First-principles data

[r2SCAN] Ca4CrN4 (Pnma): volume = 16.5 Å³/atom
[r2SCAN+rVV10] C28H26N4NiS4 (P-1): hole mass (along a) = 4.4 m_e
[r2SCAN+rVV10] C13H10N4O (P-1): hole mass (at 15° from [1−10]) = 6.3 m_e
[r2SCAN+U] Ca2K3O6U (C2/m): magnetisation = 0.060 T